First-principles data

Within ωB97M-V//PBE0-D3(BJ), the gas-phase reaction BCl2(StBu) → BCl2(SH) + Me2C=CH2 (remark: not checked against measurements) is found to have a single-step enthalpy barrier at 298 K of 213.6 kJ mol⁻¹, a Gibbs free energy of activation at 298 K and 1 bar (one step) of 206 kJ mol⁻¹, a Gibbs free energy of activation at 500 K and 1 bar (one step) of 202 kJ mol⁻¹ and a Gibbs free energy of activation at 700 K and 1 bar (one step) of 199 kJ mol⁻¹.

Within r²SCAN on HSE06 geometries, the $\mathrm{N_{O}}$–$\mathrm{N_{O}}$ center in zinc oxide (ZnO) (charge +1, spin 1/2, about C1 symmetry, nucleus: Zn with 3 O at 1.92 to 1.93 Å and 1 N at 2.16 Å, 2.16 Å from the atom with the most spin) (remark: this charge is never the stable one; the isotropic part lacks core polarization) is found to have an isotropic hyperfine coupling constant of ⁶⁷Zn of 13.8 MHz and a Zn-67 anisotropic HFCC A$_{dip}$ (A∥ = A$_{iso}$ + 2A_dip) of 1.97 MHz.

Within PBE0-D3(BJ)/SMD//B3LYP-D4, the reaction of the silicon oxynitride model cluster Si(OSiH$_{3}$)(NH$_{2}$)$_{2}$-NHSiH$_{3}$ with HF and H$_{3}$O⁺ in water to break the Si–N bond (3 further explicit waters, etchant at 1 mol/L, its parts already together, associative path) (remark: this method missed its lab check) is found to have a Gibbs free energy change from the separated reactants to the fourth intermediate (an adduct) at 25 °C of -73.0 kJ mol⁻¹, a G$_{rel}$ of the fifth TS (2 H transfers) at 25 °C, referenced to the free reactants of -73.4 kJ mol⁻¹, a Gibbs free energy at 25 °C of adduct intermediate Int5 referenced to the infinitely separated reactants of -123.4 kJ mol⁻¹, a Gibbs free energy of TS6 (Si-N bond cleavage) relative to the separated reactants at 25 °C of -97.5 kJ mol⁻¹ and a ΔG of the product complex vs. separated reactants (25 °C) of -125.2 kJ mol⁻¹.

Within r²SCAN-D4/SMD//B3LYP-D4 with 12 explicit outer waters, the displacement of one H$_{2}$O from [Zn(H$_{2}$O)$_{6}$]²⁺(aq) by SO$_{3}$²⁻(aq) to form [Zn(SO$_{3}$)(H$_{2}$O)$_{5}$](aq) (ligand, in any protonation state: sulfite) (remark: the same calculation in ωB97M-V/SMD missed its lab check; the method's mean absolute error on like measurements is 1.9 log units) is found to have a log10 K$_{assoc}$ at T = 25 °C of 6.0.

Within PBEsol + transition-state theory with r²SCAN vibrations, scandium monosilicide (ScSi) (space group Cmcm) (0.2 at.% excess Si) (remark: the same calculation in r2SCAN missed its lab check on diffusion in compounds; a lower path may exist) is found to have an E$_{a}$ of the net-transport (non-tracer) diffusivity of Sc along a at 300 °C of 2.51 eV, a log10 of the mass-transport (non-tracer) diffusion coefficient of Sc along the a axis in cm²/s at 100 °C of -39.3, a log10 of the mass-transport (non-tracer) diffusion coefficient of Sc along the a axis in cm²/s at 300 °C of -27.5 and a log10 of the mass-transport (non-tracer) diffusion coefficient of Sc along the a axis in cm²/s at 400 °C of -24.2.

Within optB88-vdW//r²SCAN+rVV10, the reaction Si-H* + SiH3Cl → Si-Cl* + SiH4 on Si(110), with one H on each top Si atom (1.25 nm² cell) (remark: not checked against measurements) is found to have a ΔE, separated reactants → adsorbed products of -0.29 eV, an energy of the separated products relative to the separated reactants of -0.11 eV and a by-product desorption energy of 0.18 eV.

An O atom (bonded to 3 In and 1 Ga; 2.37 Å from the defect) at an O vacancy (charge +2; the missing O was bonded to 2 In and 1 Ga; nearest metals In at 2.4 Å, Ga at 2.5 Å, In at 2.6 Å, Ga at 3.2 Å and In at 3.4 Å) in amorphous InGaZnO4 of low density (5.24 g/cm³) was studied in HSE06 on r²SCAN geometries (remark: such values missed their lab check; a learned potential made the glass), where its ¹⁷O quadrupole coupling constant (C_Q) equals 0.76 MHz.

Within HSE06 + transition-state theory with r²SCAN prefactors, an O vacancy in amorphous Ga-Zn oxide (Ga:Zn = 2:1) (mean over samples) (remark: a learned potential made the glass; not checked against measurements) is found to have a log10 of the defect diffusion coefficient in cm²/s for charge state +2 at 100 °C of -22.6, a log10 of the defect diffusion coefficient in cm²/s for charge state +2 at 200 °C of -18.1, a log10 of the defect diffusion coefficient in cm²/s for charge state +2 at 300 °C of -15.2 and a log10 of the defect diffusion coefficient in cm²/s for charge state +2 at 400 °C of -13.2.

Within HSE06-D3(BJ)//r²SCAN+rVV10, the etch reaction LaF3(s) + 3 HBr(g) → LaBr3(g) + 3 HF(g) of LaF$_{3}$ bulk (space group P-3c1) (remark: only r2SCAN+rVV10 has a lab check's verdict) is found to have an overall reaction energy per atom removed of 4.13 eV.

Within transition-state theory on HSE06-D3(BJ)//r²SCAN+rVV10, bis(ethylcyclopentadienyl)ruthenium adsorbed on a full inhibitor layer of butyltrihydroxysilane (bound by Si(nBu)(OH)3 + NH2* → SiC4H11O3* + NH3; 3.4 per nm²) on a-Si$_{3}$N$_{4}$ with 4.3 NH$_{2}$/nm² and 4.3 NH/nm² (1.16 nm² cell) (remark: not checked against measurements; one patch of a glass that a learned potential made; the slab has a lower form; with estimated vibrations) is found to have an Arrhenius activation energy for molecular desorption (250 °C) of 0.81 eV, a log10[k$_{des}$,mol (s⁻¹)] at 150 °C of 8.6, a log10[k$_{des}$,mol (s⁻¹)] at 250 °C of 10.4 and a log10[k$_{des}$,mol (s⁻¹)] at 350 °C of 11.7.

Within LAK on r²SCAN geometries, a Ga atom (bonded to 4 O at 1.83 to 1.91 Å) in amorphous In-Ga-Zn oxide (In:Ga:Zn = 1:3:2) (defect-free, quenched sample 7) (remark: such values missed their lab check; a learned potential made the glass) is found to have a gallium-71 quadrupolar coupling C_Q of -13.7 MHz.

A C atom (bonded to H, N and C; one of 2 alike) of intact adsorbed pyridine on amorphous Al2O3 with 7.2 OH per nm² (coverage 0.90 per nm²) was studied in PBEsol ΔSCF on r²SCAN+rVV10 geometries (remark: one small patch, and a learned potential made the glass; the surface is metastable, as it has a lower form; less sure, as electrons probably drifted into a level that the hole pulls down), where its C 1s core-electron binding energy (CEBE) from the adsorbate-free substrate's vacuum level on a scale anchored to one measured line equals 291.51 eV.